TaFeNiAl [No. 119] by optB86b-vdW → D(E) averaged from about 0.4 eV below to about 0.4 eV above EF 0.802 states/eV per atom, spin polarisation in the vicinity of the Fermi level 0.46 %, max. atomic spin moment ms 0.810 μ_B
TiMoCN [No. 174], keeping the ZrMoCN lattice by DFT-HSE06 → D(E) averaged from about 0.4 eV below to about 0.4 eV above EF 0.355 states/eV per atom
Ti₈Mo₂NiPt [No. 139], ε_biax = +1.5% in the (100) plane, all other strains zero by DFT-HSE06 → D(E) averaged from about 0.4 eV below to about 0.4 eV above EF 1.019 states/eV per atom, E_strain 7.580 meV per atom, average in-plane stress (tensile positive) 4.920 GPa
Sc6TaNbO2 [Fm-3m] by WC → D(E) averaged from about 0.4 eV below to about 0.4 eV above EF 1.117 states/eV per atom
Ca₂Pd₄SiGeAs₂ [No. 38] by DFT-PBEsol → D(E) averaged from about 0.4 eV below to about 0.4 eV above EF 0.461 states/eV per atom, VRH shear modulus G 30.97 GPa, VRH Young's modulus 84.51 GPa, frequency of the highest optical mode at Γ in the computed cell 346.9 cm-1, formation energy referenced to the I4mm phases of CaPd₂SiAs and CaPd₂GeAs -0.330 meV per atom, Hill-averaged Poisson ratio 0.365
RuIr₃O₈ [No. 148] by DFT (LDA) → D(E) averaged from about 0.4 eV below to about 0.4 eV above EF 0.594 states/eV per atom
Ni₂GeSi [No. 31] by DFT-HSE06 → D(E) averaged from about 0.4 eV below to about 0.4 eV above EF 0.204 states/eV per atom
Hf₅Mo [No. 65] by DFT-PBEsol → D(E) averaged from about 0.4 eV below to about 0.4 eV above EF 1.087 states/eV per atom
Mo₃TaSe₆Te₂ [No. 10] by rev-vdW-DF2 → D(E) averaged from about 0.4 eV below to about 0.4 eV above EF 0.550 states/eV per atom
LuWO₄ [No. 13], under 5 GPa by DFT-PBEsol → D(E) averaged from about 0.4 eV below to about 0.4 eV above EF 0.435 states/eV per atom
Sn₂S₃ [No. 12] by DFT (LDA) → D(E) averaged from about 0.4 eV below to about 0.4 eV above EF 0.355 states/eV per atom, frequency of the highest optical mode at Γ in the computed cell 292.7 cm-1
BaSrCa₂N₈ [No. 3] by optB88-vdW → D(E) averaged from about 0.4 eV below to about 0.4 eV above EF 0.492 states/eV per atom
1T-TiTe2 [P-3m1] by HSE06+D3(BJ) → D(E) averaged from about 0.4 eV below to about 0.4 eV above EF 0.317 states/eV per atom
Fe₄Si₃Ge [No. 229] by DFT-HSE06 (remark: doubtful) → D(E) averaged from about 0.4 eV below to about 0.4 eV above EF 0.071 states/eV per atom
W₂AgCuAl₈ [No. 149] by DFT-HSE06 → D(E) averaged from about 0.4 eV below to about 0.4 eV above EF 0.416 states/eV per atom
LiLuZn [P-62m] by WC → D(E) averaged from about 0.4 eV below to about 0.4 eV above EF 0.817 states/eV per atom
WAl [No. 129] by optB88-vdW → D(E) averaged from about 0.4 eV below to about 0.4 eV above EF 0.503 states/eV per atom
W₁₀CuAg [No. 71] by DFT (LDA) → D(E) averaged from about 0.4 eV below to about 0.4 eV above EF 0.866 states/eV per atom
Hf₂ZrTi₃N₆ [No. 12], under 12 GPa by TM → D(E) averaged from about 0.4 eV below to about 0.4 eV above EF 0.368 states/eV per atom
Ba2Mg2CuAg [Imma] by HSE12s → D(E) averaged from about 0.4 eV below to about 0.4 eV above EF 0.696 states/eV per atom, formation energy referenced to the P4/nmm phases of BaMgCu and BaMgAg 3.743 meV per atom
ScGe [No. 11] by DFT-PBEsol → D(E) averaged from about 0.4 eV below to about 0.4 eV above EF 0.513 states/eV per atom, frequency of the highest optical mode at Γ in the computed cell 268.3 cm-1
InB₅Sb₆ [No. 156] by r²SCAN+SOC → D(E) averaged from about 0.4 eV below to about 0.4 eV above EF 0.207 states/eV per atom
ZrTi₃Ta₄Si₄ [No. 38] by optB86b-vdW → D(E) averaged from about 0.4 eV below to about 0.4 eV above EF 0.598 states/eV per atom
RhPt₂Zn [No. 12] by vdW-DF2 → D(E) averaged from about 0.4 eV below to about 0.4 eV above EF 0.934 states/eV per atom